Computed values

Within MS1, Cu2SO (space group Fmmm, no. 69) (remark: doubtful: the cell and its end members may not have kept one structure) is found to have a mixing energy relative to CuO and CuS in the P42/mmc structure of 102.6 meV atom⁻¹.